{"formula": "tetragonal Al2As3Ga4P3", "sg": "P-4m2", "case": "under uniaxial strain of +4.5% in the [100] direction, other dimensions fixed", "xc": "r²SCAN", "static permittivity": 12.2}
{"formula": "orthorhombic In2ScY2", "sg": "Immm", "xc": "HSEsol", "calculated band gap [eV]": 0.00}
{"formula": "orthorhombic Bi3Ga3InP", "sg": "Pmm2", "xc": "SCAN", "remark": "doubtful: it includes the strain energy of another functional's geometry", "energy of formation [eV/atom]": -0.03}
{"formula": "SrF2", "sg": "P42/mnm", "xc": "PBEsol", "calculated band gap [eV]": 6.37}